Computed values

When the reaction Ru(Me-amd)(CO)2* → Ru(CO)2* + Me-amd* on Ru(10-15) (Me-amd: N,N'-dimethylacetamidinate) is calculated with harmonic transition-state theory on rev-vdW-DF2 (remark: this method missed its lab check on barriers), the log10 of the forward rate coefficient in s⁻¹ at 200 °C is 10.8, the log10 of the forward rate coefficient in s⁻¹ at 300 °C is 11.2, the log10 of the forward rate coefficient in s⁻¹ at 400 °C is 11.6 and the log10 kb (s⁻¹ per site, unit coverages) at 300 °C is 8.3. We ran harmonic transition-state theory on rev-vdW-DF2 on CCCHCHCCC* dissociation into CCHCHCC* and C2* on Mo(110) (remark: this method missed its lab check on barriers; the saddle has no imaginary mode on a rigid slab) and found that its log10 of the forward rate coefficient in s⁻¹ at 200 °C is 2.3, its log10 of the forward rate coefficient in s⁻¹ at 300 °C is 4.2, its log10 of the forward rate coefficient in s⁻¹ at 400 °C is 5.5 and its log10 kb (s⁻¹ per site, unit coverages) at 300 °C is -0.7.